monoclinic Y7In2Se3 in C2/m, -1.5% biaxial strain in the (001) plane by DFT (r2SCAN) → mean atomic volume 26.8 Å³/atom